{"formula": "thermal ALD of NiSi with an allylcyclopentadienylnickel half-cycle followed by a SiH2I2 half-cycle on Ni/Si-terminated NiSi(010), axis setting b < a < c", "case": "doses: 10 Pa for 2 s then 100 Pa for 10 s, with 5 s purges", "xc": "a mean-field microkinetic model on optB88-vdW//rev-vdW-DF2 (worse than guessing on published processes)", "remark": "this model missed its lab check; growth from the precursor alone may be false; the precursor already loosens a ligand as it lands; the model has no sink for the precursor's carbon, so any that stays limits growth; some by-products' volatility is assumed; saturation is unsure, as dense layers rebuild the surface; no growth of NiSi, with solid C favoured; that may be false, as this functional puts deposition too far uphill", "net Ni loading per cycle at T = 100 °C [atoms/nm²]": 0.026, "net Si loading per cycle at T = 100 °C [atoms/nm²]": 0.015}
{"formula": "thermal ALD of Ni on Ni(111) from NiCl2, then CH3CH(CH3)OH", "case": "doses: 10 Pa for 2 s then 100 Pa for 10 s, with 5 s purges", "xc": "a mean-field microkinetic model on r2SCAN+rVV10//rev-vdW-DF2 (worse than guessing on published processes)", "remark": "this model missed its lab check; growth may be false or begin too cold, as the functionals may put it too far downhill; no growth of Ni, with solid NiCl2 favoured", "net Ni loading per cycle at T = 100 °C [atoms/nm²]": 0.00, "net Ni loading per cycle at T = 200 °C [atoms/nm²]": 0.00, "net Ni loading per cycle at T = 300 °C [atoms/nm²]": 0.00}